r2SCAN, at 300 K with vibrations predicts that Er2SiO4Se (Pbcm, No. 57) has a r2SCAN volume at 300 K including vibrational effects of 13.78 Å3/atom.
r2SCAN, at 300 K with vibrations predicts that MgCu3 (P63/mmc) has a r2SCAN volume at 300 K including vibrational effects of 13.23 Å3/atom.